Calculated properties

compound & symmetry & case & method & remark & result \\
\hline
Ba$_2$NbMoO$_6$ & Fm$\bar{3}$m & at 10 GPa & LDA & not the ground state & largest atomic spin magnetic moment 0.000 Bohr magnetons \\
CsRbPtH$_4$ & I$\bar{4}$m2 & -1% uniaxial strain along [100] & r2SCAN & - & E(ε) − E(0) 0.078 meV atom⁻¹; uniaxial stress (tension positive) -0.109 GPa \\
RbMgNaTe2 & I-4m2 & - & r2SCAN & - & CBM effective mass 0.23 m_e \\
MgLa$_2$HfO$_6$ & R$\bar{3}$ & - & HSE06 & - & calculated direct band gap 6.453 eV; reciprocal of the direction-averaged inverse hole effective mass 1.053 m_e \\
ScInO$_3$ & R$\bar{3}$ & - & PBEsol & without LO-TO splitting & highest phonon wavenumber at q = 0 (without LO–TO splitting) 604 cm⁻¹ \\
Hf$_2$FePtSb$_2$ & I$\bar{4}$2d & -1.2% biaxial strain in the (001) plane & HSE06 & - & calculated direct band gap 1.906 eV; reciprocal of the direction-averaged inverse hole effective mass 1.039 m_e; E(ε) − E(0) 5.475 meV atom⁻¹; half-trace of the in-plane stress tensor (compression negative) -3.776 GPa \\
ordered In$_{0.25}$Ga$_{0.75}$As$_{0.25}$Sb$_{0.75}$ & P3m1 & on the lattice of InGa3PSb3 & WC & - & calculated VBM–CBM gap 0.00 eV \\
ZrTiV$_3$Fe & R3m & - & PET-OMat-S (machine-learned potential) & - & Voigt–Reuss–Hill shear modulus 46.46 GPa; Hill-averaged Young's modulus 126.4 GPa; elastic stiffness constant C$_{11}$ 203.8 GPa; elastic stiffness constant C$_{12}$ 104.9 GPa; elastic stiffness constant C$_{13}$ 130.1 GPa; elastic stiffness constant C$_{33}$ 229.3 GPa \\